DFT results

[r2SCAN+rVV10] Mo(110) with 3.6 Cl per nm² on its terrace, etch step *MoCl2 + *Cl → MoCl3(g) (the Mo is an adatom, and takes Cl from the terrace), 1.12 nm² cell (remark: other bonds change too): molybdenum-chlorine distance in the transition-state geometry, for the bond that forms = 2.92 angstrom, length of the shortest of 3 scissile Mo-Cl bonds in the transition-state geometry = 2.61 angstrom, length of the longest of 3 scissile Mo-Cl bonds in the transition-state geometry = 4.22 angstrom, lower bound on the imaginary frequency of the transition state = 103 cm-1
[r2SCAN+rVV10] Ru(0001), with a full layer of H in fcc hollows, reaction MoO2Cl2 → MoO2Cl* + Cl*, 1.01 nm² cell: dTS(Mo–Cl) of the bond cleaved in the reaction = 3.35 angstrom, lower bound on the imaginary frequency of the transition state = 126 cm-1, ΔZPE‡ relative to the separated reactants = -0.01 eV
[r2SCAN+rVV10] pristine (100) surface of TiC, reaction MoO2Cl2 → MoO2Cl* + Cl*, supercell area of 1.21 nm² (remark: the saddle may be that of another motion): dTS(Mo–Cl) of the bond cleaved in the reaction = 4.01 angstrom, lower bound on the imaginary frequency of the transition state = 65 cm-1, ΔZPE‡ relative to the separated reactants = 0.03 eV
[r2SCAN+rVV10] adsorbate-free Ir(111), reaction MoOCl4 → MoOCl3* + Cl* (dissociative adsorption), surface supercell of 1.02 nm² (remark: the saddle covers only a later part of the step): d(Mo–Cl) at the TS (bond cleaved) = 3.21 angstrom, lower bound on the imaginary frequency of the transition state = 57 cm-1
[r2SCAN+rVV10] adsorbate-free Cu(111), reaction MoOCl4 → MoOCl3* + Cl* (dissociative adsorption), surface supercell of 0.88 nm² (remark: the saddle covers only a later part of the step): d(Mo–Cl) at the TS (bond cleaved) = 3.08 angstrom, lower bound on the imaginary frequency of the transition state = 48 cm-1